r²SCAN+rVV10 gives NiPO4 in Cmcm a heat of formation of -1.81 eV per atom.